With GGA-PBE, we obtain for potassium silver tantalum oxide (KAgTa2O6) (R32, #155) (remark: doubtful) a cell volume per atom of 12.7 Å³ per atom.
Calculations on MgZn6O7 (Cm) (+1.5% biaxial strain in the (001) plane) with GGA-PBE yield a cell volume per atom of 12.5 Å³ per atom.